Computed values

When Mn8Ge (No. 139) (-1.6% equibiaxial strain in (001)) is calculated with r2SCAN, the density of states N(E) averaged over approximately EF ± 0.2 eV is 1.100 states/eV per atom, the energy difference ΔE with respect to the unstrained lattice is 5.124 meV atom⁻¹ and the mean in-plane stress (negative in compression) is -5.013 GPa.

When Sc2FeAlC (No. 123) is calculated with HSE06, the density of states N(E) averaged over approximately EF ± 0.2 eV is 0.341 states/eV per atom, the modulus of rigidity (Hill average) is 93.01 GPa, the Hill Young's modulus EH is 228.1 GPa, the C11 is 294.4 GPa, the C12 is 15.97 GPa and the C13 is 67.13 GPa.

We ran r²SCAN-L on inverse perovskite Sc3InN (at 4.5 gigapascals) and found that its density of states N(E) averaged over approximately EF ± 0.2 eV is 0.481 states/eV per atom.

When RuZn4Cd2 (No. 139) is calculated with PBEsol, the density of states N(E) averaged over approximately EF ± 0.2 eV is 0.410 states/eV per atom, the modulus of rigidity (Hill average) is 47.90 GPa, the Hill Young's modulus EH is 125.2 GPa, the C11 is 196.8 GPa, the C12 is 42.14 GPa and the C13 is 87.73 GPa.

We ran HSE06 on MnFe2Si3 (No. 65) (using the MnFe2Ge3 cell parameters) and found that its density of states N(E) averaged over approximately EF ± 0.2 eV is 0.323 states/eV per atom, its electron spin polarization in an energy window around EF is 2.82 % and its largest on-site spin moment is 3.702 μB.

We ran GAM on rock-salt ZnPo and found that its density of states N(E) averaged over approximately EF ± 0.2 eV is 0.705 states/eV per atom, its mean Fermi velocity ⟨vF⟩ is 5.778 10⁵ m/s, its modulus of rigidity (Hill average) is 9.95 GPa, its Hill Young's modulus EH is 26.85 GPa, its energy difference ΔE with respect to the zincblende phase is 335.4 meV atom⁻¹ and its Poisson's ratio (Hill) is 0.349.

When Mn2CoGe (No. 216) is calculated with rev-vdW-DF2+SOC (remark: doubtful), the density of states N(E) averaged over approximately EF ± 0.2 eV is 0.944 states/eV per atom, the largest on-site spin moment is 3.088 μB and the magnitude of the largest atomic orbital magnetic moment is 0.052 μB.

When ordered W1.5Mo1.5Ni (No. 99) (+3% shear, axes [001] and [110]) is calculated with r2SCAN, the density of states N(E) averaged over approximately EF ± 0.2 eV is 0.770 states/eV per atom, the energy difference ΔE with respect to the unstrained lattice is 5.987 meV atom⁻¹ and the τ is 4.438 GPa.